At the CCSD(T)//ωB97X-D3(BJ) level, the gas-phase dissociative ionization e⁻ + TaCl(NMe2) → TaCl + NMe2⁺ (rearranged) + 2 e⁻ (remark: not checked against measurements; a ground state's spin is unsure) shows a thermochemical threshold at 0 K of 10.03 eV.
According to B2GP-PLYP-D3(BJ)//ωB97X-D3(BJ), the gas-phase dissociative ionization e⁻ + P(SiMe3)Cl2 → PCl2 + SiMe3⁺ + 2 e⁻ (remark: not checked against measurements) has a thermochemical threshold at 0 K of 9.06 eV.
According to CCSD(T)//ωB97X-D3(BJ), the gas-phase ion-pair formation e⁻ + TiF2(NMe2) → TiF2⁻ + NMe2⁺ (rearranged) + e⁻ (remark: not checked against measurements) has a thermochemical threshold at 0 K of 8.55 eV.
At the r²SCAN-D4//ωB97X-D3(BJ) level, the gas-phase ion-pair formation e⁻ + TeMe(SMe) → TeMe⁻ + SMe⁺ (rearranged) + e⁻ (remark: not checked against measurements) shows a thermochemical threshold at 0 K of 8.46 eV.
At the B2GP-PLYP-D3(BJ)//ωB97X-D3(BJ) level, the gas-phase dissociative ionization e⁻ + V(O)Et3 → V(O)Et2⁺ + C2H5 + 2 e⁻ (remark: not checked against measurements) shows a thermochemical threshold at 0 K of 8.94 eV.
According to r²SCAN-D4//ωB97X-D3(BJ), the gas-phase dissociative electron attachment e⁻ + TeCl(NHtBu) → TeCl⁻ + NHtBu (remark: not checked against measurements) has a thermochemical threshold at 0 K of -0.14 eV.
At the r²SCAN-D4//ωB97X-D3(BJ) level, the gas-phase dissociative ionization e⁻ + P(OH)(OiPr)2 → P(OH)(OiPr)⁺ + OiPr + 2 e⁻ (remark: not checked against measurements) shows a thermochemical threshold at 0 K of 10.32 eV.
At the B2GP-PLYP-D3(BJ)//ωB97X-D3(BJ) level, the gas-phase dissociative electron attachment e⁻ + CoFCl(tmeda) → CoF(tmeda) + Cl⁻ (tmeda: tetramethylethylenediamine) (remark: not checked against measurements; spin-contaminated) shows a thermochemical threshold at 0 K of 1.26 eV.
At the B2GP-PLYP-D3(BJ)//ωB97X-D3(BJ) level, the gas-phase ion-pair formation e⁻ + P(NEt2)2(OH) → P(NEt2)(OH)⁻ + NEt2⁺ (rearranged) + e⁻ (remark: not checked against measurements) shows a thermochemical threshold at 0 K of 7.60 eV.
At the CCSD(T)//ωB97X-D3(BJ) level, the gas-phase dissociative ionization e⁻ + SbH2(OSiMe3) → SbH2⁺ + OSiMe3 + 2 e⁻ (remark: not checked against measurements) shows a thermochemical threshold at 0 K of 12.11 eV.
According to B2GP-PLYP-D3(BJ)//ωB97X-D3(BJ), the gas-phase dissociative electron attachment e⁻ + AsMe2(NHtBu) → AsMe2⁻ + NHtBu (remark: not checked against measurements) has a thermochemical threshold at 0 K of 2.12 eV.
At the ωB97M-V//ωB97X-D3(BJ) level, the gas-phase dissociative ionization e⁻ + TeMe(OtBu) → TeMe + OtBu⁺ (rearranged) + 2 e⁻ (remark: not checked against measurements) shows a thermochemical threshold at 0 K of 7.98 eV.